Formula; Symmetry; Method; States at Fermi level with spin-orbit coupling [per eV per atom]
Zr₃Ru₂Au; P4/mmm; DFT (r2SCAN); 0.57